ZrPtS₃Se [Cm] | SCAN+rVV10 | computed bandgap energy: 0.70 eV
WNbV₂C₃ [R3m] | HSE06 hybrid DFT | computed bandgap energy: 0.00 eV